First-principles data

## ordered Mg0.5Hg0.5I (R-3m), (11-20) surface, 12.3 Å film
PBEsol results
ionization potential (IP): 4.78 eV

## strontium tin sulfide Sr2SnS3 (C2/c), (110) surface, 10.8 Å film
r2SCAN results
ionization potential (IP): 4.13 eV

## ZrVS4 (Pc), (010) surface, 18.1 Å film
HSE06 results
ionization potential (IP): 5.72 eV

## AgAlSe2 (R-3m), (11-20) surface, 3.7 Å film
r2SCAN results
ionization potential (IP): 6.14 eV

## cesium copper antimonide Cs5CuSb2 (R-3m), (11-20) surface, 15.9 Å film
HSE06 results
ionization potential (IP): 2.33 eV

## PtOF2 (Pca2_1), two-dimensional crystal, 1 layer
r2SCAN results
ionization potential (IP): 9.23 eV

## magnesium beryllium nitride MgBe2N2 (P-3m1), (10-11) surface, 6.8 Å film
r2SCAN results
ionization potential (IP): 4.25 eV

## MgCd3STe3 (R3m), (11-20) surface, 11.2 Å film
r2SCAN results
ionization potential (IP): 5.74 eV